Q: What does r2SCAN+rVV10 give for trigonal AlAs$_{3}$V$_{2}$ [No. 143]?
A: The total magnetic moment per atom is 0.1 μB per atom.

Task: estimate the r²SCAN result for monoclinic O$_{5}$Pd$_{2}$SiZn [No. 13].
Answer: total magnetic moment per atom 0.0 μB per atom

Task: estimate the r²SCAN result for orthorhombic FePdSi [No. 62].
Answer: shear modulus of elasticity 57 GPa and elastic modulus 153 GPa

Q: What does r2SCAN+U give for tetragonal BaF$_{7}$LaMn [No. 107]?
A: The formation energy from the elements is -3.7 eV per atom.

Q: What does r²SCAN give for orthorhombic CuHgPu [No. 74]?
A: The volume is 20 Å3/atom.

Task: estimate the r²SCAN result for orthorhombic FeSi$_{3}$ [No. 74] (remark: the magnetic order is undecided).
Answer: total magnetic moment per atom 0.0 μB per atom

Task: estimate the derived from G0W0@HSE06 result for trigonal Cd$_{5}$F$_{2}$H$_{7}$MnO$_{11}$ [No. 156].
Answer: one-shot GW bandgap correction ΔE$_{g}$ on top of HSE06 2.04 eV

Task: estimate the r2SCAN+rVV10 result for orthorhombic AuCuGeSe$_{3}$ [No. 33].
Answer: formation energy from the elements -0.1 eV per atom

Q: What does G0W0@HSE06 with spin-orbit coupling give for ZnGaAsPo [R3m] (start: HSE06)?
A: The energy margin of the class assignment at the G0W0 level is 0.49 eV.

Task: estimate the r²SCAN result for monoclinic In$_{2}$O$_{5}$Ta$_{2}$ [No. 12].
Answer: volume 20 Å3/atom

Task: estimate the r²SCAN result for triclinic AgAsInO$_{5}$ [No. 2].
Answer: maximum local magnetic moment 0.52 μ_B and magnetic energy difference ΔE = E$_{other}$ − E$_{FM}$ (lowest-energy other order) -23 meV per magnetic atom

Task: estimate the r²SCAN result for triclinic BaGeO$_{2}$ [No. 1].
Answer: total magnetic moment per atom 0.0 μB per atom

Q: What does r2SCAN+U give for orthorhombic FFeO [No. 62]?
A: The total magnetic moment per atom is 0.0 μB per atom.

Task: estimate the HSE result for triclinic GeMn$_{2}$O$_{6}$W [No. 2].
Answer: volume 11 Å3/atom

Task: estimate the HSE result for monoclinic Al$_{2}$BeInN$_{5}$Si [No. 4].
Answer: volume 10 Å3/atom

Task: estimate the r²SCAN result for tetragonal Ca$_{4}$MgNiSi$_{2}$ [No. 140].
Answer: total magnetic moment per atom 0.0 μB per atom

Task: estimate the PBEsol+DMFT at 600 K with a fixed double counting result for trigonal CoFe$_{7}$Ta$_{3}$Zr [No. 156] (double counting: fixed, bands: pbesol, kelvin: 600).
Answer: DMFT magnetic-ion character of the band-edge states (lesser of the two edge values, 0 if there is no gap or a broad band defines it) 0.00 %

Task: estimate the r2SCAN+U result for monoclinic Ni$_{3}$O$_{8}$Pa$_{2}$ [No. 12] (remark: not an altermagnet).
Answer: spin polarisation of the current along its most favourable direction 0.00 %, maximum altermagnetic spin splitting 0.00 eV and avg. altermagnetic splitting ΔE$_{avg}$ 0.000 eV

Q: What does r²SCAN give for tetragonal AgCaCl$_{4}$Cu [No. 123]?
A: The volume is 23 Å3/atom.

Task: estimate the r2SCAN+rVV10 result for cubic Au$_{3}$Ta [No. 221].
Answer: density ρ 18.25 g/cm3, E$_{coh}$ 4.65 eV per atom and Fermi-level density of states 0.97 per eV per atom

Task: estimate the r²SCAN result for orthorhombic MoSi$_{3}$ [No. 57].
Answer: volume 15 Å3/atom

Task: estimate the r2SCAN+rVV10 result for Cu3SnO4 [C2/m].
Answer: total magnetic moment per atom 0.0 μB per atom

Q: What does r²SCAN give for tetragonal O$_{4}$Pb$_{2}$Ru [No. 135]?
A: The total magnetic moment per atom is 0.0 μB per atom.

Q: What does r²SCAN give for monoclinic Bi$_{2}$CaO$_{6}$Si [No. 14]?
A: The density ρ is 6.69 g/cm3, the energy relative to competing phases is 10 meV atom⁻¹ and the E$_{coh}$ is 5.11 eV per atom.

Q: What does r²SCAN give for orthorhombic Co$_{2}$InNi$_{3}$ [No. 65] (remark: the magnetic order is undecided)?
A: The total magnetic moment per atom is 0.8 μB per atom.

Task: estimate the r²SCAN result for Y5B [Cmcm].
Answer: volume 28 Å3/atom

Q: What does the learned potential PET-OMATPES, at its own relaxed structure and not DFT's give for trigonal BiCo$_{5}$Ti [No. 143]?
A: The MLIP-relaxed volume is 14.22 Å3/atom, the formation energy from a machine learning potential at its own optimized geometries is -0.016 eV per atom and the MLIP energy above competing phases (MLIP-relaxed structures) is 105 meV atom⁻¹.

Task: estimate the r²SCAN result for tetragonal Mn$_{4}$PdPtRh$_{2}$ [No. 139].
Answer: maximum local magnetic moment 3.96 μ_B, saturation magnetisation μ_0M_s 0.00 T, spin polarization ratio at the Fermi energy (absolute value) 0.00 % and magnetic energy difference ΔE = E$_{other}$ − E$_{FM}$ (lowest-energy other order) -26.5 meV per magnetic atom

Q: What does r2SCAN+rVV10 give for orthorhombic BiO$_{5}$ScSn [No. 62]?
A: The formation energy from the elements is -2.3 eV per atom.

Task: estimate the r²SCAN result for monoclinic Al$_{2}$O$_{5}$Ti [No. 15] (spin polarization neglected).
Answer: formation energy from the elements -3.3 eV per atom
In the lab, Al2O5Ti (Cmcm) shows a formation enthalpy of -2625.5 kJ/mol (298 K).

Q: What does r2SCAN+rVV10 give for Nb2Ni3P4 [R-3m]?
A: The density ρ is 6.29 g/cm3, the E$_{coh}$ is 5.45 eV per atom and the Fermi-level density of states is 0.509 per eV per atom.

Q: What does r2SCAN+rVV10 give for hexagonal AlSe [No. 194]?
A: The volume is 25 Å3/atom.